First-principles data

ordered W0.5Mo0.5Ru3 (P-3m1), (0001) face, 8.6 Å thick film by r2SCAN+SOC -> electronic density of states near the Fermi level (within about 0.2 eV) 0.966 states/eV per atom
MgMo4Ir5 (P4/mmm), (1 1 0) face, 7.8 Å thick film by DFT-r2SCAN (remark: doubtful) -> electronic density of states near the Fermi level (within about 0.2 eV) 0.846 states/eV per atom
TiV5 (Cmmm), (1 0 0) face, 8.6 Å thick film by DFT-PBEsol -> electronic density of states near the Fermi level (within about 0.2 eV) 1.665 states/eV per atom
BaNiZnAs2 (I-4m2), (1 0 0) face, 4.1 Å thick film by vdW-DF -> electronic density of states near the Fermi level (within about 0.2 eV) 0.842 states/eV per atom
PtB, (11-20) film, about 9 Å thick, with Ni for the outermost Pt by vdW-DF2 -> electronic density of states near the Fermi level (within about 0.2 eV) 0.232 states/eV per atom
Ti5AlSb2 (I4/mcm), (1 0 1) face, 4.6 Å thick film by DFT-PBEsol -> electronic density of states near the Fermi level (within about 0.2 eV) 1.453 states/eV per atom
TaMo (C2/m), (0 1 0) face, 6.8 Å thick film by DFT-HSE06 -> electronic density of states near the Fermi level (within about 0.2 eV) 0.742 states/eV per atom
marcasite-type cobalt diselenide, (0 1 0) face, 11.4 Å thick film by DFT-r2SCAN -> electronic density of states near the Fermi level (within about 0.2 eV) 0.384 states/eV per atom